Calculated properties

GGA-PBEsol predicts that NaCl-type GaN with Er substituting 4.17% of the cations (cell and ions relaxed to zero stress, single Ga46Er2N48 SQS cell) (remark: the same calculation in r2SCAN+rVV10 missed its lab check) has an energy relative to the wurtzite phase of 786.0 meV per formula unit. HSE06 on r²SCAN+rVV10 geometries gives ZnO in the NaCl (B1) structure containing 4.17% lithium and 4.17% gallium on the metal sites (cell and ions relaxed to zero stress, single Zn44Li2Ga2O48 SQS cell) (remark: the same calculation in r2SCAN+rVV10 missed its lab check) an energy relative to the wurtzite phase of 241.1 meV per formula unit. r²SCAN+rVV10 predicts that AlN in the NaCl (B1) structure containing 33.3% calcium and 16.7% tantalum on the metal sites (cell and ions relaxed to zero stress, single Al24Ca16Ta8N48 SQS cell) (remark: this method missed its lab check) has an energy relative to the wurtzite phase of 53.8 meV per formula unit. GGA-PBEsol gives layered hexagonal Ga0.75Sc0.25N doped with 4.17 cat% B, held flat (cell and ions relaxed to zero stress, single Ga34Sc12B2N48 SQS cell) (remark: not checked against measurements) an energy relative to the wurtzite phase of 238.9 meV per formula unit. HSE06 on r²SCAN+rVV10 geometries predicts that layered hexagonal Al0.67Sc0.33N doped with 12.5 cat% Gd, held flat (cell and ions relaxed to zero stress, single Al26Sc16Gd6N48 SQS cell) (remark: not checked against measurements) has an energy relative to the wurtzite phase of 111.4 meV per formula unit. r²SCAN+rVV10 predicts that NaCl-type Al0.83Sc0.17N with Gd substituting 16.7% of the cations (cell and ions relaxed to zero stress, single Al32Sc8Gd8N48 SQS cell) (remark: this method missed its lab check) has an energy relative to the wurtzite phase of 254.7 meV per formula unit. r²SCAN+rVV10 predicts that vacancy-compensated Ti-doped zinc-blende GaN (Ti on 18.8% and vacancies on 6.25% of cation sites) (cell and ions relaxed to zero stress, single Ga36Ti9N48 SQS cell) (remark: not checked against measurements) has an energy relative to the wurtzite phase of 32.1 meV per formula unit. r²SCAN+rVV10 predicts that layered hexagonal ZnO doped with 16.7 cat% Be, held flat (cell and ions relaxed to zero stress, single Zn40Be8O48 SQS cell) (remark: not checked against measurements) has an energy relative to the wurtzite phase of 170.4 meV per formula unit. DFT-LDA gives cubic zinc-blende Al0.67Sc0.33N with 4.17% of the cations substituted by In (cell and ions relaxed to zero stress, single Al30Sc16In2N48 SQS cell) (remark: not checked against measurements) an energy relative to the wurtzite phase of 98.3 meV per formula unit. DFT-LDA predicts that NaCl-type Al0.83Sc0.17N with Y substituting 8.33% of the cations (cell and ions relaxed to zero stress, single Al36Sc8Y4N48 SQS cell) (remark: the same calculation in r2SCAN+rVV10 missed its lab check) has an energy relative to the wurtzite phase of 127.6 meV per formula unit. HSE06 on r²SCAN+rVV10 geometries predicts that calcium and germanium co-doped zinc blende GaN, 8.33 at.% Ca and 8.33 at.% Ge on the cation sublattice (cell and ions relaxed to zero stress, single Ga40Ca4Ge4N48 SQS cell) (remark: not checked against measurements) has an energy relative to the wurtzite phase of 8.4 meV per formula unit. r²SCAN+rVV10 predicts that zinc blende AlN with Mg on 12.5% of the cation sites and Zr on 12.5% of the cation sites (stress-free, one quasi-random Al36Mg6Zr6N48 cell) (remark: not checked against measurements) has an energy relative to the wurtzite phase of 56.1 meV per formula unit. r²SCAN predicts that layered hexagonal GaN alloyed with Mg and Hf (4.17% and 4.17% of the cation sublattice, respectively), flat layers imposed (cell and ions relaxed to zero stress, single Ga44Mg2Hf2N48 SQS cell) (remark: not checked against measurements) has an energy relative to the wurtzite phase of 423.5 meV per formula unit. DFT-LDA gives layered hexagonal AlN alloyed with Ca and V (8.33% and 4.17% of the cation sublattice, respectively), flat layers imposed (cell and ions relaxed to zero stress, single Al42Ca4V2N48 SQS cell) (remark: not checked against measurements) an energy relative to the wurtzite phase of 142.7 meV per formula unit. DFT-LDA gives vacancy-compensated Hf-doped zinc-blende AlN (Hf on 18.8% and vacancies on 6.25% of cation sites) (cell and ions relaxed to zero stress, single Al36Hf9N48 SQS cell) (remark: not checked against measurements) an energy relative to the wurtzite phase of 90.7 meV per formula unit. DFT-LDA gives Mg-doped Al0.67Sc0.33N in the planar-constrained layered hexagonal phase (12.5% cation substitution, compensating vacancies at 4.17% of N sites) (cell and ions relaxed to zero stress, single Al26Sc16Mg6N46 SQS cell) (remark: not checked against measurements) an energy relative to the wurtzite phase of -17.8 meV per formula unit.